Calculated properties

We ran PBE0-D3(BJ)/SMD//B3LYP-D4 on the cleavage of the Nb–O bond by HCl in water for the NbO(OH)₂-ONbO(OH)₂ cluster model of Nb₂O₅ (3 further explicit waters, etchant at 1 mol/L, its parts already together, a path on which the metal first binds the new group) (remark: this method missed its lab check; includes the metal's uptake of water; the metal may hold too few waters; forms with a further bridge, which can be much lower, were left out) and found that its Gibbs energy of the first transition state relative to the separated reactants (Nb-Cl forms, 25 °C) is -8.8 kJ/mol, its Gibbs energy of the intermediate relative to the separated reactants (with the bond whole and a new group other than water on the metal, 25 °C) is -27.7 kJ/mol, its Gibbs energy of the second transition state relative to the separated reactants (Nb-O breaks, 25 °C) is 4.7 kJ/mol and its Gibbs energy of the product complex relative to the separated reactants (25 °C) is -10.0 kJ/mol.

We ran r²SCAN-D4/SMD//B3LYP-D4 on the aqueous cleavage of the Ge-N bond of GeF3-NHGe(OH)3 (a cluster model of the oxidised surface of a nitride of Ge) by HF with H3O⁺ (3 further explicit waters, etchant at 1 mol/L, its parts already together, associative path) (remark: this method missed its lab check; in ωB97M-V/SMD it lies below a neighboring minimum, so is no barrier from that side) and found that its Gibbs energy of the first transition state relative to the separated reactants (Ge-O forms, 25 °C) is 26.2 kJ/mol.